{"compound": "a-InGaZnO4 model prepared by cooling at 270 K/ps", "system": "Zn atom (bonded to 4 O at 1.89 to 2.11 Å) (the highest in coupling of 3 such), pristine, quenched model 8", "method": "r2SCAN with semicore states", "remark": "such values missed their lab check; a learned potential made the glass", "quadrupole coupling C_Q of ⁶⁷Zn [MHz]": 33.9}
{"compound": "Sb substituting for Se in free-standing monolayer InSe", "method": "dielectric-dependent range-separated hybrid r2SCAN", "highest stable charge [e]": 1, "lowest stable charge [e]": -1}
{"compound": "gas-phase dissociation HfCpBr → HfBr + Cp", "method": "CCSD(T)//ωB97X-D3(BJ)", "remark": "not checked against measurements; a ground state's spin is unsure", "bond dissociation energy at 0 K [eV]": 4.64}
{"compound": "the reaction CH2CH* → CH2C* + H* on N/Ti-terminated TiN(100)", "method": "rev-vdW-DF2", "remark": "not checked against measurements", "reaction energy (each species adsorbed separately) [eV]": 0.81}
{"compound": "P-doped silica glass (PSG, atomic P/Si = 1/8, Si32P4O74 supercell)", "system": "one Xe atom, single-cell bottleneck in a ring containing 9 silicon, 1 phosphorus and 10 oxygen atoms, center-to-nearest-atom distance 2.21 Å in the pristine glass, closest approach 2.89 Å between Xe and O", "method": "r2SCAN on r2SCAN+rVV10 geometries", "remark": "not checked against measurements; the glass is a bond-switching model", "barrier to permeation (highest point of the easiest path through the glass, relative to the free gas) [eV]": 2.73, "barrier to diffusion (highest point of the easiest path through the glass, relative to the lowest site) [eV]": 2.03}
{"compound": "Al atom inserted into amorphous SiOCN containing 11% H", "system": "energetically preferred site of each cell, arithmetic mean over cells", "method": "r2SCAN+rVV10 on r2SCAN geometries", "remark": "not checked against measurements; the glass is a bond-switching model", "transition level above valence band (+3/+1) [eV]": 0.38, "transition level above valence band (+1/0) [eV]": 2.71}
{"compound": "layer of SiH adsorbed on the silicon-terminated (021) face of C49-TiSi2 (indexed with a < c < b)", "system": "supercell area of 1.36 nm²", "method": "RPBE//rev-vdW-DF2", "remark": "not checked against measurements", "mean formation energy per adsorbate (0.7 per nm², against SiH4(g) and H2(g)) [eV]": -0.37, "mean formation energy per adsorbate (2.2 per nm², against SiH4(g) and H2(g)) [eV]": -0.35, "mean formation energy per adsorbate (3.7 per nm², against SiH4(g) and H2(g)) [eV]": -0.24, "mean formation energy per adsorbate (5.9 per nm², against SiH4(g) and H2(g)) [eV]": -0.16, "mean formation energy per adsorbate (7.4 per nm², against SiH4(g) and H2(g)) [eV]": -0.15, "mean formation energy per adsorbate (9.6 per nm², against SiH4(g) and H2(g)) [eV]": -0.07}
{"compound": "α-cristobalite SiO2(101) surface with 4.9 single silanol groups per nm²", "system": "C atom (in C3H7Cl2HfO; bonded to H, O and 2 C) of the adsorbed product of the step O-HfCl3* + iPrOH → O-HfCl2(OiPr)* + HCl (earlier: HfCl4 binds at O-H and loses Cl as HCl), adsorption density 0.61 nm⁻²", "method": "r2SCAN on r2SCAN+rVV10 geometries", "remark": "the product may have lower forms", "Bader charge of C (ground state) [e]": 0.53, "Bader charge of C (with the core hole, counting its charge) [e]": -0.54, "adsorbate's gain of Bader electrons with the core hole (which overstates the charge transfer)": 0.09}